Simulation summary

r2SCAN run on Cs2SrP2O7 (C2/c, #15) finished: formation energy per atom = -2.72 eV atom⁻¹
r2SCAN+rVV10 run on YZnSbTe (R3m) finished: ρ = 5.47 g/cm³, signed distance to the hull of all other phases (positive above) = 277 meV atom⁻¹, E_coh = 3.54 eV atom⁻¹
r2SCAN+rVV10 run on LiLaBiSb (P4/nmm, #129) finished: volume per atom = 27.4 Å³/atom
r2SCAN run on BaTl6 (R-3) finished: formation energy per atom = -0.17 eV atom⁻¹
r2SCAN run on BaYS2 (R-3m) finished: formation energy per atom = -2.33 eV atom⁻¹
HSE06 run on Ga3AsS3 (Pc, #7) finished: calculated energy gap = 2.62 eV
the learned potential PET-MAD, at its own relaxed structure and not DFT's run on NaTiSb2 (P-6m2, #187) finished: V0 (MLIP-relaxed structure) = 25.57 Å³/atom, MLIP formation energy (MLIP-relaxed structures) = -0.425 eV atom⁻¹, ML-potential decomposition energy (negative if stable, all structures relaxed with the same potential) = 89 meV atom⁻¹
HSE06 run on Rb2Ti2O5 (C2/m) (remark: without LO-TO splitting) finished: top zone-centre optical mode = 921 1/cm
r2SCAN+rVV10 run on SnP2N4 (Cm, #8) finished: ρ = 4.51 g/cm³, E_coh = 4.62 eV atom⁻¹
r2SCAN run on MoReB (Fmmm, #69) finished: volume per atom = 11.8 Å³/atom
r2SCAN run on Y4PdTl12 (Im-3m, #229) finished: formation energy per atom = -0.25 eV atom⁻¹
r2SCAN+rVV10 run on CaHgCl4 (P2/c, #13) finished: ρ = 3.95 g/cm³, E_coh = 3.16 eV atom⁻¹